## N1 Sc2 Y1(11-20) slab (R-3m), 8.1 Å thick
r²SCAN+D3(BJ)+SOC results
remark: doubtful: it includes the strain energy of another functional's geometry
surface energy: 1.49 J/m2

## ordered In0.5Ga0.5P0.5As0.5 (P2)
MS1 results
calculated max. energy gap near EF: 0.712 eV
calculated energy gap between occupied and unoccupied states: 0.712 eV

## Mn3 Ru3 V2 (R3m), Ag_Ru center (site 2 of 3), 1 out of 12
PET-OMat-S (machine-learned potential) results
substitution energy: 1.74 eV

## ZrRhAg2 (I4/mmm)
SG4 results
Debye temperature derived from elastic moduli: 315.7 K

## CsTlO2 (R-3m), neutral Tl vacancy, 28-atom cell
r²SCAN results
average outward breathing displacement of the defect's nearest neighbours: 0.365 angstrom
largest displacement of a host atom: 0.406 angstrom

## Co2 Nb1 Te3 (P2_1/m)
HSEsol results
remark: doubtful: differences from other cells or methods may come from unequal k-meshes, smearings or other settings
degree of spin polarisation around EF: -17.92 %

## Ba1 Ir1 O6 Sc1 (P312), neutral Li_i center, supercell size: 27 atoms
r²SCAN results
largest displacement of a host atom: 0.169 angstrom

## Mo5 Pt2 Ti1 (P-4m2)
r²SCAN+D3(BJ)+SOC results
density of electronic states g(E) within roughly 0.4 eV on either side of the Fermi level: 0.968 states/eV per atom

## Br4 Cs2 I2 Tc1 (I4/mmm)
GGA-PBEsol results
remark: without LO-TO splitting
ω_max(Γ): 227 1/cm

## BaCuAlSi2 (I-4m2), Sn substituting for Si, 1 in 10
r²SCAN results
substitution energy: -0.01 eV

## PbSn3Se4 (Cmmm), neutral Pb-on-Sn antisite (site 1 of 2), 32-atom cell
r²SCAN results
average outward breathing displacement of the defect's nearest neighbours: 0.042 angstrom
largest displacement of a host atom: 0.046 angstrom

## Al3 Ni1 Rh2(110) slab (P4/mmm), 8.4 Å thick
HISS results
remark: doubtful: it includes the strain energy of another functional's geometry
surface energy: 1.96 J/m2

## C1 S5 Y5 (P-1), neutral Vac_Y center (site 2 of 3), 33-atom supercell, elemental reference states
HSE results
remark: doubtful: it includes the strain energy of another functional's geometry
defect formation energy: 3.65 eV

## Ir2Ni (Immm), (010) surface, 12.9 Å film
rev-vdW-DF2 results
work function: 5.74 eV

## Cu2 Gd1 In1(110) slab (Fm-3m), 4.6 Å thick
GGA-PBEsol results
surface energy: 1.24 J/m2

## Ag2 Ba1(11-20) slab (P6/mmm), 9.6 Å thick
HSE results
calculated band-gap energy: 0.00 eV

## Ba1 N2 Zr1 (I-42d)
GGA-PBEsol results
ΔEf: -1.34 eV/atom

## Mn1 Mo5 Nb6 (Immm), neutral H_i center, supercell size: 24 atoms
r²SCAN results
density of electronic states g(E) within roughly 0.4 eV on either side of the Fermi level: 0.608 states/eV per atom

## Ca2 Pd3 Zn1 (R-3m)
HSE results
density of electronic states g(E) within roughly 0.4 eV on either side of the Fermi level: 0.270 states/eV per atom

## ordered Ga0.5Al0.25In0.25P0.75As0.25 (Cm)
HSE results
mass density: 4.195 g/cm3
mean NN distance: 2.411 angstrom
unit cell dimension a: 7.940 angstrom
unit cell dimension b: 7.950 angstrom
lattice parameter c: 5.633 angstrom
cell angle beta (conventional cell): 90.11 deg

## K1 O4 S1 (P-1), neutral O_i center, 24-atom supercell, elemental reference states
HSE results
remark: doubtful: it relaxed to a cell whose proportions differ from the given one's by over 8%
defect formation energy: 0.93 eV

## L12 NbRh3
GGA-PBEsol results
ΔEf: -0.55 eV/atom

## Br1 Po1 Sc1 (Pmmn), 2D slab, 2-layer slab
LDA results
valence band maximum below the vacuum level: 4.92 eV

## Ag1 W1(001) slab (Cmme), 9.3 Å thick
HSE results
calculated band-gap energy: 0.00 eV